{"formula": "the gas-phase dissociative electron attachment e⁻ + In(SiH3) → In⁻ + SiH3", "xc": "CCSD(T)//ωB97X-D3(BJ)", "remark": "not checked against measurements; an atom's spin-orbit lowering may be too small", "thermochemical threshold energy at 0 K [eV]": 1.72}
{"formula": "a-In-Ga-Zn-O (In:Ga:Zn = 5:1:6) containing an H_i defect", "case": "realization no. 7 of the 162-atom cell, electron chemical potential at the CBM, atomic reference ½H2", "xc": "HSE06 (relaxed in HSE06)", "remark": "a learned potential made the glass; not checked against measurements", "formation energy at the most stable site (charge +1) [eV]": -1.24, "formation energy at the most stable site (charge -1, counting only the hydride at -1) [eV]": 0.75}
{"formula": "amorphous In-Ga-Zn oxide (In:Ga:Zn = 4:1:1)", "case": "hydroxyl's O at interstitial H (charge +1)", "xc": "LAK on r²SCAN geometries", "remark": "such values missed their lab check; a learned potential made the glass; some sites aren't minima in HSE06; some sites include a lasting rearrangement of the glass", "size of the quadrupole coupling C_Q of ¹⁷O (mean over 16 sites) [MHz]": 5.04, "size of the quadrupole coupling C_Q of ¹⁷O (lowest of 16 sites) [MHz]": 3.19, "size of the quadrupole coupling C_Q of ¹⁷O (highest of 16 sites) [MHz]": 6.46, "scatter (1σ) of the size of the quadrupole coupling C_Q of ¹⁷O (over 16 sites) [MHz]": 0.90, "size of the quadrupole coupling C_Q of ¹⁷O (mean over the 3 sites where it's bonded to 2 In) [MHz]": 5.01, "size of the quadrupole coupling C_Q of ¹⁷O (mean over the 5 sites where it's bonded to 2 In and 1 Zn) [MHz]": 4.76}
{"formula": "low-density a-InGaZnO4 (ρ = 5.53 g/cm³)", "case": "O atom (bonded to 3 In and 1 Zn at 2.02 to 2.30 Å), undefected host, quenched structure no. 7", "xc": "LAK on r²SCAN geometries", "remark": "such values missed their lab check; a learned potential made the glass", "quadrupole coupling C_Q of ¹⁷O [MHz]": 1.78}